According to LAK on r2SCAN geometries, an O atom (bonded to 2 Ga and 1 Zn at 1.79 to 2.06 Å) in a-In–Ga–Zn–O with cation ratio In:Ga:Zn = 3:2:1 (defect-free, melt-quenched sample 2) (remark: such values missed their lab check; a learned potential made the glass) has a ¹⁷O quadrupolar coupling constant C_Q of 3.74 MHz.
According to HSE06 on r2SCAN geometries, an O atom (bonded to 2 Ga and 1 Zn; 3.46 Å from the defect) at interstitial H (charge +1; as a hydroxyl; nearest metals Ga at 2.4 Å, Ga at 2.5 Å, Ga at 2.5 Å, Ga at 2.6 Å and Zn at 2.8 Å) in low-density amorphous InGaZnO4 (5.24 g/cm³) (remark: such values missed their lab check; a learned potential made the glass) has a ¹⁷O quadrupolar coupling constant C_Q of 5.86 MHz.
According to LAK on r2SCAN geometries, an O atom (bonded to 1 In, 1 Ga and 1 Zn at 1.83 to 2.10 Å) (the lower in coupling of 2 such) in a-In–Ga–Zn–O with cation ratio In:Ga:Zn = 4:2:3 (defect-free, melt-quenched sample 6) (remark: such values missed their lab check; a learned potential made the glass) has a ¹⁷O quadrupolar coupling constant C_Q of 3.96 MHz.
At the HSE06 on r2SCAN geometries level, an O atom (bonded to 3 In at 2.07 to 2.20 Å) in amorphous In-Ga-Zn oxide (In:Ga:Zn = 2:1:1) (defect-free, quenched sample 5) (remark: such values missed their lab check; a learned potential made the glass) shows a ¹⁷O quadrupolar coupling constant C_Q of 4.47 MHz.
According to HSE06 on r2SCAN geometries, an O atom (bonded to 1 In, 2 Ga and 1 Zn at 1.88 to 2.28 Å) in amorphous In-Ga-Zn oxide (In:Ga:Zn = 2:2:1) (defect-free, quenched sample 3) (remark: such values missed their lab check; a learned potential made the glass) has a ¹⁷O quadrupolar coupling constant C_Q of 3.05 MHz.